Simulation summary

the aqueous oxidation of the Si-H bond of SiF3-H by H2O2 with HCl, 3 further explicit waters, etchant at 1 mol/L, its parts already together, multistep oxidation
functional: ωB97M-V/C-PCM//B3LYP-D4
remark: this method missed its lab check
Gibbs free energy of association of the separated reactants into the reactant complex at 25 °C: 27.5 kJ mol⁻¹
ΔG of the adduct intermediate with respect to the separate reactants at 25 °C: 61.8 kJ mol⁻¹
Gibbs energy of the second transition state relative to the separated reactants (Si-O forms, H-O forms, Si-H breaks, O-O breaks and H transfer, 25 °C): 107.3 kJ/mol
relative free energy of the product complex (PC) at 25 °C, with the sum of the isolated reactants set to zero: -428.6 kJ mol⁻¹

bilayer of SnSSe (S-Sn-Se from the bottom) in AbC AbC stacking, stacking sequence read from the bottom up, capital letters denote anions
functional: optB86b-vdW
remark: not checked against measurements
VBM relative to the vacuum level above: -5.951 eV
conduction-band minimum (CBM) measured from the upper-surface vacuum level: -5.255 eV

a C vacancy near the interface of SiO2 on 4H-SiC(1-100), 1.2 Å into the 4H-SiC from interface 2, at a site bonded to 4 Si
functional: TASK
remark: one site in one model; the carrier is trapped on other atoms nearby; involves a charge that breaks a bond of the interface's own; the same calculation in HSE06 missed its lab check
effective U for charge state -1: -0.58 eV

gaseous Zn(OiPr)2, name: diisopropoxozinc
functional: G0W0@ωB97X-D3(BJ)//ωB97X-D3(BJ)
binding energy of occupied level 1, counted from the highest, with levels of like energy grouped: 9.8 eV